DFT results

Q: What does r2SCAN give for substitutional Cd on the Al site (14-fold site) in monoclinic LaCr4Al8 (C2/m) (1 in every 16 substituted) (remark: doubtful)?
A: The density of electronic states g(E) within roughly 0.4 eV on either side of the Fermi level is 0.508 states/eV per atom, the spin polarization near E_F is -0.16 %, the net magnetic moment of the simulation cell (spin only) is 0.162 Bohr magnetons and the max. atomic spin moment m_s is 2.864 Bohr magnetons.

Task: estimate the r2SCAN result for rhombohedral La6IrCoPt2 (R3).
Answer: density of electronic states g(E) within roughly 0.4 eV on either side of the Fermi level 0.762 states/eV per atom

Task: estimate the r2SCAN result for neutral interstitial Mg in cubic SrMg4La (F-43m) (24-atom simulation cell).
Answer: density of electronic states g(E) within roughly 0.4 eV on either side of the Fermi level 0.725 states/eV per atom

Task: estimate the LDA result for rhombohedral NiCu4Al2 (R3m).
Answer: density of electronic states g(E) within roughly 0.4 eV on either side of the Fermi level 0.416 states/eV per atom

Q: What does PBEsol give for neutral Hf on the Zr site (site 2 of 2) in hexagonal ScHfZr6 (P-6m2) (24-atom simulation cell)?
A: The density of electronic states g(E) within roughly 0.4 eV on either side of the Fermi level is 0.971 states/eV per atom.

Task: estimate the LDA result for monoclinic Ga2NAs (Pm).
Answer: density of electronic states g(E) within roughly 0.4 eV on either side of the Fermi level 0.104 states/eV per atom

Task: estimate the r2SCAN result for monoclinic PdNb2S6 (C2/m).
Answer: density of electronic states g(E) within roughly 0.4 eV on either side of the Fermi level 0.138 states/eV per atom

Task: estimate the HSE06 result for Ir substituting for Pt (next to 4 Pt and 8 W) in WPt (Amm2) (1 in 18).
Answer: density of electronic states g(E) within roughly 0.4 eV on either side of the Fermi level 0.391 states/eV per atom

Q: What does HISS give for a neutral Al-on-Ge antisite in CoAl6Ge2 (P31m) (27-atom cell)?
A: The density of electronic states g(E) within roughly 0.4 eV on either side of the Fermi level is 0.180 states/eV per atom.

Task: estimate the r²SCAN+SOC result for monoclinic AgPtAu2Al4 (P21).
Answer: density of electronic states g(E) within roughly 0.4 eV on either side of the Fermi level 0.169 states/eV per atom

Q: What does HSE06 give for substitutional Sn on the Si site (site 3 of 3) in monoclinic Ca4Au5Si3 (Cm) (1 in every 9 substituted)?
A: The density of electronic states g(E) within roughly 0.4 eV on either side of the Fermi level is 0.251 states/eV per atom.

Q: What does SCAN+rVV10 give for substitutional Hf on the Zr site in tetragonal Zr2IrNi3Si4 (P-4m2) (1 in every 8 substituted)?
A: The density of electronic states g(E) within roughly 0.4 eV on either side of the Fermi level is 0.379 states/eV per atom.

Task: estimate the HSE06 result for a neutral Al vacancy (site 2 of 2) in orthorhombic RhNiCu2Al4 (Amm2) (32-atom simulation cell).
Answer: density of electronic states g(E) within roughly 0.4 eV on either side of the Fermi level 0.256 states/eV per atom

Task: estimate the PBEsol result for monoclinic Eu2SO6 (C2/c).
Answer: density of electronic states g(E) within roughly 0.4 eV on either side of the Fermi level 1.359 states/eV per atom, spin polarization near E_F 100 % and max. atomic spin moment m_s 6.080 Bohr magnetons

Task: estimate the PBEsol result for a neutral Zn vacancy (next to 1 Ag, 1 Hf and 12 Zn) in HfAgZn14 (Amm2) (32-atom cell).
Answer: density of electronic states g(E) within roughly 0.4 eV on either side of the Fermi level 0.316 states/eV per atom

Task: estimate the BEEF-vdW result for tetragonal RuZn4 (I4/m).
Answer: density of electronic states g(E) within roughly 0.4 eV on either side of the Fermi level 0.380 states/eV per atom